With HSE06@PBE, we obtain for a sheet of InGaTe2 (two layers, turned 180°, Te over Te) a calculated direct band gap of 1.718 eV.